Simulation summary

Calculations on F6NpRb2 [P-31m, trigonal] with r2SCAN shifted to the HSE06 gap yield a direct optical absorption onset E_onset at 1 μm⁻¹ of 7.96 eV, a calculated blueshift of the absorption onset from the bandgap of 3.75 eV, a direct optical absorption onset E_onset at 10 μm⁻¹ of 8.06 eV, a direct absorption coefficient at 589 nm of 0.00 per μm and a maximum theoretical PV efficiency for a 0.5-micrometer-thick absorber (direct absorption only) of 0.0 %.
With r2SCAN, we obtain for Co4Hf5Ru [P4/mmm, tetragonal] a magnetization of 0.29 T and an electron spin polarisation at εF of 59 %.